Computed values

Task: estimate the PBE result for the (0001) alpha-quartz germania surface (9.6-Å-thick slab).
Answer: surface energy 0.50 J/m2

Q: What does HSE06 give for an ultrathin sheet of germanium carbide (space group P63/mmc, hexagonal) (2L)?
A: The calculated smallest direct gap is 1.833 eV.

Q: What does rSCAN give for an ultrathin sheet of WSSe (space group R3m, rhombohedral) (3L) (remark: doubtful)?
A: The ionization energy is 3.73 eV.

Q: What does MACE-MPA-0+D3(BJ) (machine-learned potential) give for a neutral niobium interstitial in NbPb2ScO6 (space group Amm2, orthorhombic) (30-atom cell, chemical potentials of the pure elements)?
A: The formation energy is 2.71 eV.

Q: What does B3PW91 give for ordered PbTe0.75S0.25 (space group Pm-3m, cubic)?
A: The calculated band gap is 1.02 eV.

Q: What does PBEsol give for AlAuNi2Sb2 (space group R3m, rhombohedral)?
A: The volume is 17.5 Å³/atom.

Task: estimate the AM05 result for TiMg2GeO6 (space group R3, rhombohedral) (remark: doubtful: it includes the strain energy of another functional's geometry).
Answer: formation energy -2.50 eV/atom

Task: estimate the r²SCAN result for the (1 0 0) D023 zirconium trialuminide surface (space group I4/mmm, tetragonal) (8.0-Å-thick slab).
Answer: density of states within about 0.2 eV of the Fermi level 0.496 states/eV per atom